Task: estimate the r²SCAN with HSE06 band edges result for Cu vacancy in Sr2CuGaO3S (P4/nmm) (in the growth that favours it most).
Answer: midgap formation energy -0.07 eV

Task: estimate the r²SCAN+rVV10 with HSE06 band edges result for a hydrogen interstitial defect (Hᵢ) in Ag₃NbS₄ (P-43m, cubic) (at the allowed chemical potentials that minimize its formation energy).
Answer: midgap formation energy 2.14 eV

Q: What does r²SCAN with HSE06 band edges give for Ga vacancy in Cu2GaAlO4 (P-3m1) (in the growth that favours it most) (remark: further charges may be stable)?
A: The midgap formation energy is 2.75 eV.

Q: What does r²SCAN with HSE06 band edges give for a zinc vacancy defect (Vac_Zn) in ZnPt₃O₆ (Cmmm, orthorhombic) (chemical potential limit: equilibrium with host decomposition phases) (remark: further charges may be stable)?
A: The midgap formation energy is 1.15 eV.